r²SCAN run on monoclinic ScTiW₂C₃ in Cm, monoclinic finished: states at Fermi level with spin-orbit coupling = 0.38 per eV per atom, cohesive energy with spin-orbit coupling = 7.18 eV/atom
r²SCAN run on hexagonal ZrIr₃B₄ in P6₃/m, hexagonal finished: electrons per atom (filled shells, Zr 4d) = 3.0, band centre from the Fermi level (filled shells, Zr 4d) = -4.45 eV, electrons per atom (filled shells, Ir 5d) = 7.8, band centre from the Fermi level (filled shells, Ir 5d) = -4.58 eV, electrons per atom (filled shells, B 2p) = 2.5, band centre from the Fermi level (filled shells, B 2p) = -5.72 eV